PbSe(001) surface (space group Cmcm), top layer PbSe, then PbSe, from the bulk band edges; r2SCAN+rVV10; ionisation energy 4.94 eV
La3BiSe6(010) surface (space group Cmc2_1), top layer Bi, then 3 Se and 3 La, from the bulk band edges; HSE; ionisation energy 6.08 eV